Within DD-RSH-CAM, SbCl5 [P63/mmc] (at 0.5 GPa) is found to have a calculated band gap of 4.84 eV. AgPdSn [F-43m] was studied in PBEsol, where its calculated band gap equals 0.00 eV. SnSi3O8 [C2] (+4.5% biaxial strain in the (001) plane) was studied in PBEsol (remark: doubtful: the cells may differ in a second way, such as a distortion that only some of them made, so their differences needn't come from the stated change), where its calculated band gap equals 3.60 eV. GaAlSb2 [P3m1] was studied in evGW0@r2SCAN, where its calculated band gap equals 1.11 eV.